Calculated properties

Q: What does r2SCAN+D3(BJ) give for C20Cl14N4 (No. 2) (at p = 3 GPa) (remark: doubtful)?
A: The harmonic mean of the directional hole effective masses is 3.626 mₑ.

Q: What does HSE06 give for Sr4Sb2O (No. 107)?
A: The E_form is -1.70 eV atom⁻¹.

Task: estimate the PBEsol result for Sr3ZrFe2O9 (P4/mmm).
Answer: total magnetic moment per atom 0.44 μ_B/atom

Task: estimate the SevenNet-l3i5 (machine-learned potential) result for IrNi4 (I4/mmm).
Answer: elastic stiffness c44 124.5 GPa, Poisson's ratio from the Hill-averaged bulk and shear moduli 0.328, polycrystalline longitudinal elastic wave velocity vl 5.183 km/s, isotropic aggregate VS 2.620 km/s and Debye temperature (elastic) 384.6 K